Computed values

Al2Se5 in I4/m, No. 87 ([100] axis strained uniaxially by +2%) was studied in DFT (r2SCAN), where its strain-induced change in total energy equals 1.473 meV/atom and its σ_uniaxial (tensile > 0) equals 0.910 GPa.